Computed values

crystal; system; method; remark; result
HfO2 in the polar orthorhombic Pca2_1 structure with Y replacing 6.25% and Si replacing 3.12% of the cations, charge-balanced by vacancies on 1.56% of the O sites; fully relaxed, single Hf29Y2SiO63 SQS; r²SCAN+rVV10; not checked against measurements; "Hill bulk modulus 211 GPa; Hill shear modulus 101 GPa"
gaseous Al(NCO)3; name: tris(isocyanato)aluminium; PBE0-D3(BJ)//ωB97X-D3(BJ); not checked against measurements; "vertical ionization energy 10.55 eV; adiabatic ionization energy 10.57 eV; vertical electron affinity 0.30 eV; adiabatic electron affinity 1.57 eV; anion vertical detachment energy 2.93 eV"